first intermediate in the aqueous cleavage of the Ge-Ge bond of Ge(GeH3)(OH)2-GeH3 (a cluster model of germanium) by F⁻, 4 further explicit waters, etchant at 1 mol/L, associative path; at this point: adduct / B3LYP-D4/C-PCM / distance between the central Ge and the leaving Ge: 2.442 angstrom / new-bond length d(Ge–F): 2.178 angstrom / bond angle between the newly attached and departing groups: 86 °
the third transition state in the aqueous cleavage of the Ge-Ge bond of Ge(OH)-Ge at a corner of a ten-atom cage cut from germanium and capped with H, as on a (111) face (a cluster model of germanium) by water, 3 further explicit waters, in pure water, associative path; at this point: H transfer / B3LYP-D4/C-PCM / distance between the central Ge and the leaving Ge: 4.142 angstrom / magnitude of the imaginary frequency ν‡: 607 cm⁻¹
third transition state in the aqueous cleavage of the Ge-Ge bond of Ge(GeH3)2F-GeH3 (a cluster model of germanium) by OH⁻, 3 further explicit waters, etchant at 1 mol/L, associative path; at this point: H transfer / B3LYP-D4/C-PCM / distance between the central Ge and the leaving Ge: 4.140 angstrom / magnitude of the imaginary frequency ν‡: 1376 cm⁻¹